According to hybrid DFT (HSE06), the Ir₄Pt₅(110) surface [I4/mmm] (11.7 Å thick layer) has a density of states within about 0.2 eV of the Fermi energy of 1.057 states/eV per atom.
According to vdW-DF2, a thin (110)-oriented layer of LiCaCoH₆ (thickness: approx. 9 Å) has an ionization potential (IP) of 5.20 eV.
According to hybrid DFT (HSE06), Mg substituting for Ag in Sc4Ag2CuAl [R-3m] (1 in 8) has a substitution energy of 0.46 eV.
At the DFT (r2SCAN) level, CaPb₂SnTe₂S₂ [P2/m] shows a VRH shear modulus G of 28.48 GPa, an E_Hill of 71.45 GPa, a ν (Hill average) of 0.255, a longitudinal sound speed in the polycrystalline material of 3.738 km s⁻¹, a transverse acoustic velocity vT in polycrystalline form of 2.145 km s⁻¹ and a θD^el of 228.5 K.
At the DFT (PBEsol) level, a thin (10-10)-oriented layer of Ca₂MgIn₆ (thickness t ≈ 11 Å (ordered-cell indices), Tl substitution at the outermost In sites) shows a density of states within about 0.2 eV of the Fermi energy of 0.422 states/eV per atom.
At the DFT (r2SCAN) level, Hf₃AuCu₂Zn₃ [P31m] shows a density of states within about 0.4 eV of the Fermi energy of 0.536 states/eV per atom.
At the DFT (r2SCAN) level, Pb(Ga) in Ag₂Ga₂S₃Te [C2] (1 out of 8) shows a substitution energy of 1.68 eV.
At the DFT (r2SCAN) level, a neutral Cd-on-Te antisite (site 5 of 5) in Cd3Zn3SeTe5 [P3m1] (36-atom cell, from the pure elements) shows a formation energy of 2.83 eV.
At the DFT (LDA) level, Si(Ga) (site 5 of 6) in InGa₆As₆Sb [Cm] (1 out of 18) (remark: doubtful: it includes the strain energy of another functional's geometry) shows a substitution energy of 1.25 eV.
According to PET-OMat-S (machine-learned potential), neutral V(Ru) in Ca₂MgRuO₆ [C2/m] (40-atom simulation cell, with respect to the elemental phases) has a formation energy of 9.37 eV.
According to DFT (LDA), neutral Ca(Y) in CaYAgCu [F-43m] (32-atom supercell) has a density of states within about 0.4 eV of the Fermi energy of 0.706 states/eV per atom.
According to hybrid DFT (HSE06), YNp₃Sb₄ [Pm-3m] has a volume of 31.6 Å³/atom.
According to hybrid DFT (HSE06), Ti₆Sn₂O [P-3m1] has a density of states within about 0.2 eV of the Fermi energy of 0.551 states/eV per atom.
At the HSE06+D3(BJ) level, Rh(Ta) (14-fold site) in Ta₂Se [P4/nmm] (1 out of 16) shows a density of states within about 0.4 eV of the Fermi energy of 0.433 states/eV per atom.
According to HISS, HfGeSi₂O₈ [Cmm2] has an electron effective mass of 0.52 mₑ.
According to DFT (PBEsol), P(Se) in Sc₂S₂Se [Immm] (1 out of 7) has a substitution energy of 2.24 eV.
At the DFT (r2SCAN) level, neutral Snᵢ in ScZrSnC [P-6m2] (32-atom supercell) shows a largest displacement of a host atom of 0.955 Å.
At the DD-PBE0 level, titanium(IV) sulfide (TiS₂) [I4/m] shows a calculated width of the largest electronic gap close to EF of 0.677 eV and a calculated occupied-unoccupied gap of 0.677 eV. Measurements on TiS2 (P-3m1) find a band gap of 0.2 eV (approximate, degenerate semiconductor).
According to hybrid DFT (HSE06), the TiBi₂(100) surface [Fddd] (8.6 Å thick layer) has a density of states within about 0.2 eV of the Fermi energy of 0.530 states/eV per atom.
At the DFT (PBEsol) level, the Ba₄Ag₂N(010) surface [P2₁/m] (7.7 Å thick layer) (remark: doubtful: the cells may differ in a second way, such as a distortion that only some of them made, so their differences needn't come from the stated change) shows a density of states within about 0.2 eV of the Fermi energy of 0.738 states/eV per atom.
At the r2SCAN+rVV10 level, Sc substituting for Ni in B2 NiAl [Pm-3m] (1 in 16) shows a substitution energy of 2.42 eV.
At the DFT (r2SCAN) level, AgTlO₂ [R-3m] shows a density of states within about 0.4 eV of the Fermi energy of 0.248 states/eV per atom.
According to DFT (r2SCAN), Si₆C [R3m] has a lattice parameter a of 3.642 Å and a cell length c of 63.26 Å.
According to PET-OMAD-S (machine-learned potential), Zr2Rh12AlGa [I4/mmm] has an enthalpy of formation of -0.54 eV/atom.
According to hybrid DFT (HSE06), the Ti₂Rh(001) surface [Cmcm] (10.9 Å thick layer) has a density of states within about 0.2 eV of the Fermi energy of 0.712 states/eV per atom.
According to DFT (PBEsol), Cr₃W₂ [C2/m] has a volume of 13.1 Å³/atom.
According to BLYP, the LaO₂(100) surface [Immm] (11.1 Å thick layer) has a conduction band minimum below the vacuum level of 1.39 eV.
According to r2SCAN+rVV10, Sn(In) in Ag₅In [R3m] (1 out of 4) (remark: doubtful) has a density of states within about 0.4 eV of the Fermi energy of 0.242 states/eV per atom.
At the DFT (PBEsol) level, Sr₂AgBi [Fm-3m] shows a lowest ω_opt(Γ) (< 0 if imaginary) of 51.62 cm-1.
According to DFT (r2SCAN), Y substituting for Ta in rock-salt TaC [Fm-3m] (1 in 16) has a lattice parameter a of 4.492 Å, a mean dopant–neighbour distance over the 6 closest atoms of 2.327 Å and a relative variation of the volume per atom of 2.009 %.
At the DFT (r2SCAN) level, a neutral N interstitial in NbTi5Si6 [Immm] (24-atom cell, from the pure elements) shows a formation energy of -0.20 eV.
At the DFT (r2SCAN) level, the (101) facet of C3A (Ca₃Al₂O₆) [I4/mmm] (10.8 Å thick layer) shows a surface energy γ of 1.06 J m⁻².